Simulation summary

MgAl2O4 (R3m) was studied in DFT-r2SCAN, where its ∂E_g/∂p equals 45.2 meV/GPa, its theoretical band gap volume deformation potential equals -9.03 eV, its theoretical logarithmic volume derivative of the minimum direct bandgap equals -8.99 eV and its K equals 200 GPa. Experimentally, MgAl2O4 (spinel, Fd-3m) has a bulk modulus of 192 GPa (298 K).

Within DFT-r2SCAN, BiAgPtPd (F-43m) is found to have a Pd 4d orbital occupancy per atom of 9.5, a normalized first moment of the occupied Pd 4d projected density of states about E_F of -2.61 eV, a Pt 5d orbital occupancy per atom of 9.2, a normalized first moment of the occupied Pt 5d projected density of states about E_F of -2.83 eV, an Ag 4d orbital occupancy per atom of 9.8 and a normalized first moment of the occupied Ag 4d projected density of states about E_F of -4.62 eV.